Within HSE12, L12 Ni<sub>3</sub>Sn ((001)-plane biaxial strain: -1.5%) is found to have a density of states N(E) averaged over approximately E<sub>F</sub> ± 0.2 eV of 0.278 states/eV per atom, a mean magnitude of the group velocity on the Fermi surface of 3.243 10⁵ m/s, a ΔE vs. the undeformed cell of 4.910 meV per atom and an average in-plane normal stress (+ tensile, − compressive) of -4.360 GPa.